Simulation summary

Within PBE+D3(BJ)+U, Cd4Se3S (P-43m) is found to have an atomic volume of 27.8 Å^3/atom.
Within GGA-PBEsol, NiAl (nickel monoaluminide) (R-3m) (uniaxial [1-100] strain of +0.8%) is found to have a c lattice constant of 11.57 angstrom, a density ρ of 5.815 g/cm^3, an average nearest-neighbour interatomic distance of 2.480 angstrom, a minimum distance from Al to its nearest neighbors of 2.480 angstrom, a longest Al bond length in the first coordination shell of 2.714 angstrom and an avg. transverse strain εT of -0.245 %. Experimentally, unstrained NiAl (B2, Pm-3m) has a density of 5.9 g/cm³ (approximate).
Ga2AlP3 (P3m1) was studied in GGA-PBEsol (remark: without LO-TO splitting), where its ω_max(Γ) equals 439 1/cm.
Within PET-MAD-S 1.6 (machine-learned potential), TiO2 (titanium dioxide) (P3221) (uniaxial [1-100] strain of -0.8%) is found to have an E(ε) − E(0) of 0.185 meV/atom and a σ_uniaxial (tensile > 0) of -0.372 GPa.
Within GGA-PBE, Ti2OTeCl2 (Pmm2) (remark: doubtful: it includes the strain energy of another functional's geometry) is found to have a formation energy of -1.49 eV per atom.
Within GGA-PBE, HgBi2 (P21/c) (lattice fixed to that of RhBi2) is found to have a mean density of states in a window of roughly ±0.4 eV centred on EF of 0.482 states/eV per atom.
Within GGA-PBEsol, Mn2RuCoGe2 (P-6m2) is found to have a mean density of states in a window of roughly ±0.2 eV centred on EF of 0.699 states/eV per atom, a spin polarisation of the electronic states near the Fermi level of 3.10 % and a largest local magnetic moment (spin contribution) of 2.477 μB.
Mg4N (Pm-3m) was studied in PBE+D2 (remark: without LO-TO splitting), where its ω_max(Γ) equals 453 1/cm.
BeIn2P2S (P-6m2) (on the lattice of BeLu2P2S) was studied in r²SCAN, where its calculated VBM–CBM gap equals 0.25 eV.
Ga7BAs8 (Pm) was studied in HSE06@PBE, where its calculated VBM–CBM gap equals 1.13 eV.
Ta (tantalum) (Im-3m) was studied in WC, where its bulk modulus equals 206 GPa. When Ta (Im-3m) is measured, the bulk modulus is 196 GPa (bcc, single crystal, 300 K, adiabatic).
Within PET-MAD-S 1.6+D3(BJ) (machine-learned potential), LuSc5Ta2O14 (C2) (biaxially strained by +3.6% in the (001) plane) is found to have an E(ε) − E(0) of 24.31 meV/atom and an average in-plane stress (tensile positive) of 8.933 GPa.
Within rev-vdW-DF2, NbWSe2Te2 (P3m1) (+3% biaxial strain in the (0001) plane) is found to have an atomic volume of 24.8 Å^3/atom.
Se (selenium) (P3121) was studied in PBE+D4+SOC (remark: without LO-TO splitting), where its ω_max(Γ) equals 201 1/cm. Experimentally, Se (trigonal selenium, P3121) has a highest zone-centre phonon of 237 cm⁻¹ (single crystal, A1, Raman).
α-tin monoxide (P4/nmm) (Cmce symmetry prior to optimization) was studied in rev-vdW-DF2, where its density ρ equals 6.244 g/cm^3, its average nearest-neighbour interatomic distance equals 2.246 angstrom, its a-axis length equals 3.846 angstrom, its c lattice constant equals 4.845 angstrom and its minimum Sn–neighbor distance d_min equals 2.246 angstrom. Experiment gives it a density of 6.45 g/cm³ (tetragonal, 298 K) and a = 3.802, c = 4.836 Å (tetragonal).
Within revPBE, antiperovskite Co3ZnN is found to have a calculated VBM–CBM gap of 0.00 eV.
Within GFN1-xTB (tight binding), SnGe (P63/mmc) is found to have a GH of 30.38 GPa, an isotropic Young's modulus in the Voigt–Reuss–Hill (VRH) scheme of 82.63 GPa and a total energy with respect to the C2/m structure of 99.52 meV/atom.
WMo2N3 (Cmc21) (biaxially strained by +1.5% in the (001) plane) was studied in GGA-PBEsol, where its atomic volume equals 10.1 Å^3/atom.
RbYS2 (R-3m) was studied in GLLB-SC, where its direction-averaged hole mass mh (harmonic mean) equals 0.705 m0.
RbNi4In6 (P-6m2) was studied in GGA-PBEsol, where its atomic volume equals 19.2 Å^3/atom.
CoNiGeSi (Pmm2) (-3% biaxial strain in the (100) plane) was studied in r²SCAN, where its longest Co bond length in the first coordination shell equals 3.132 angstrom and its lattice strain perpendicular to the (100) planes equals 5.666 %.
Within GGA-PBE, Ca2MgF6 (P-3m1) is found to have an atomic volume of 12.8 Å^3/atom.
Within PET-MAD-S 1.6 (machine-learned potential), BaLaAg10 (Pmmm) is found to have an atomic volume of 22.4 Å^3/atom.
Within GGA-PBE, Ba2Ru2N3F3 (Fmm2) (+0.8% uniaxial strain along [100]) is found to have an a-axis length of 7.818 angstrom, a lattice parameter b of 13.80 angstrom, a c lattice constant of 7.257 angstrom, a density ρ of 4.883 g/cm^3, an average nearest-neighbour interatomic distance of 2.229 angstrom and a minimum distance from Ru to its nearest neighbors of 1.742 angstrom.